r2SCAN+U+rVV10 run on Mn(H2SO4)2(HSO4)2 (space group P21/c) finished: cV(298 K) = 0.802 J g⁻¹ K⁻¹
r2SCAN+U run on ordered Cs2K0.5Li0.5FeF6 (space group R-3m, #166) finished: atomic volume = 17.9 A^3/atom